1. cubic Hf6PtSn [Pm-3], platinum-site copper (CuPt), 1 in 4: GAM electronic density of states near the Fermi level (within about 0.4 eV) 1.048 states/eV per atom
2. orthorhombic Mg3SiO [Imma]: revTPSS electronic density of states near the Fermi level (within about 0.4 eV) 0.098 states/eV per atom